Calculated properties

RPBE//r2SCAN+rVV10 predicts that the reaction SbH3(g) → SbH2* + H* (dissociative adsorption) at the two atoms of one dimer (bare Si and bare Si) on clean Si(001)-(2×1) (A = 2.36 nm² per surface cell) (remark: r2SCAN+rVV10 missed its lab check on barriers; a lower path may exist) has an activation barrier (from the adsorbed state) of 0.46 eV, a transition-state energy (relative to the separated reactants) of 0.10 eV and a reverse barrier of 2.07 eV.